Calculations on an isolated slab with 8 metal-atom layers built from bulk ferroelectric Pca21 Hf$_{0.5}$Zr$_{0.5}$O$_{2}$ in the (011) orientation (polar axis: c, cation order: alternating Hf/Zr planes, biaxial strain: -3%, adsorbates: none) with one-shot HSE06 on r2SCAN+rVV10 orbitals and geometries (remark: not checked against measurements; it may have no barrier to the lower form; only metastable; the k-mesh can miss a band edge) yield an ionization potential of the positively poled surface of 5.82 eV, an IE of the P⁻ face of 7.27 eV, an E$_{vac}$ − E$_{CBM}$ at the positive polar face of 2.77 eV, an electron affinity of the negative polar surface of 4.22 eV and a theoretical energy band gap (counting any surface states) of 3.05 eV.